First-principles data

Crystal & Functional & Remark & Result \\
\hline
Al(CH$_{3}$)$_{2}$F adsorbate on NiAl(100), Al-terminated & rev-vdW-DF2 & some starts fell apart, so it may be short-lived & change in zero-point vibrational energy (ZPVE) upon adsorption 0.01 eV; net Bader charge of the adsorbate -0.37 e; ΔΦ$_{ads}$ at an area of 1.0 nm² per adsorbate 0.30 eV; highest harmonic vibrational frequency of the adsorbate 2989 1/cm \\
HN(CH$_{3}$)$_{2}$ adsorbate on Ni$_{2}$Al$_{3}$(10-11), Al-terminated & rev-vdW-DF2 & - & change in zero-point vibrational energy (ZPVE) upon adsorption 0.07 eV; net Bader charge of the adsorbate -0.14 e; ΔΦ$_{ads}$ at an area of 1.21 nm² per adsorbate -0.74 eV; highest harmonic vibrational frequency of the adsorbate 3206 1/cm \\
Al(N(CH$_{3}$)$_{2}$)2Cl adsorbed on the aluminum-terminated (110) face of D0₂₃-type ZrAl$_{3}$ & rev-vdW-DF2 & - & change in zero-point vibrational energy (ZPVE) upon adsorption 0.05 eV; net Bader charge of the adsorbate -1.06 e; ΔΦ$_{ads}$ at an area of 1.47 nm² per adsorbate -0.34 eV; highest harmonic vibrational frequency of the adsorbate 3012 1/cm \\
HI adsorbed on the Si/Ti-terminated Ti$_{5}$Si$_{3}$(0001) surface & rev-vdW-DF2 & the program warned about an electronic state; some starts fell apart, so it may be short-lived & change in zero-point vibrational energy (ZPVE) upon adsorption 0.01 eV; net Bader charge of the adsorbate -0.29 e; ΔΦ$_{ads}$ at an area of 1.44 nm² per adsorbate -0.22 eV; highest harmonic vibrational frequency of the adsorbate 1423 1/cm \\
Cu(P(CH3)3)Cp adsorbed on Al/Cu-terminated θ-CuAl2(101) & rev-vdW-DF2 & a bond is so stretched that an adsorbate may be little more than its pieces; some starts fell apart, so it may be short-lived & change in zero-point vibrational energy (ZPVE) upon adsorption -0.01 eV; net Bader charge of the adsorbate -0.62 e; ΔΦ$_{ads}$ at an area of 1.88 nm² per adsorbate -0.83 eV; highest harmonic vibrational frequency of the adsorbate 3129 1/cm \\
Al(C$_{2}$H$_{5}$)$_{2}$Cl adsorbed on the Al/Ru-terminated RuAl(110) surface & rev-vdW-DF2 & some starts fell apart, so it may be short-lived & change in zero-point vibrational energy (ZPVE) upon adsorption -0.04 eV; net Bader charge of the adsorbate 0.12 e; ΔΦ$_{ads}$ at an area of 1.01 nm² per adsorbate -0.52 eV; highest harmonic vibrational frequency of the adsorbate 3018 1/cm \\
SiCl$_{4}$/Ni(111) adsorption system & rev-vdW-DF2 & - & change in zero-point vibrational energy (ZPVE) upon adsorption 0.01 eV; net Bader charge of the adsorbate -0.03 e; ΔΦ$_{ads}$ at an area of 0.85 nm² per adsorbate -0.43 eV; highest harmonic vibrational frequency of the adsorbate 595 1/cm \\
BH$_{2}$OC(CF$_{3}$)(CHC(CF$_{3}$)(O)) adsorbate on Rh(100) & rev-vdW-DF2 & a lower, chelated state may have been missed; some starts fell apart, so it may be short-lived & change in zero-point vibrational energy (ZPVE) upon adsorption -0.18 eV; net Bader charge of the adsorbate -0.79 e; ΔΦ$_{ads}$ at an area of 1.82 nm² per adsorbate 0.24 eV; highest harmonic vibrational frequency of the adsorbate 2986 1/cm \\
CH$_{3}$CCH* on Al/Cu-terminated η2-CuAl(001), Miller indices in the b < c < a setting & rev-vdW-DF2 & - & change in zero-point vibrational energy (ZPVE) upon adsorption 0.05 eV; net Bader charge of the adsorbate -1.38 e; ΔΦ$_{ads}$ at an area of 1.23 nm² per adsorbate 0.16 eV; highest harmonic vibrational frequency of the adsorbate 2971 1/cm \\